ordered In<sub>0.2</sub>Al<sub>0.8</sub>As<sub>0.2</sub>Sb<sub>0.8</sub> (space group R3m), (11-20) facet, 4.3 Å slab; MS1; IP: 5.4 eV